Mn (elemental manganese) (space group P4132) / r2SCAN / TCW: -2230 K
FeOTe (space group Pmma) / r2SCAN / TCW: -573 K
SrEuBi4 (space group Amm2) / r2SCAN+U / TCW: -27 K
Eu(NH3)2Br2 (space group C2/m) / r2SCAN+U / TCW: 2.0 K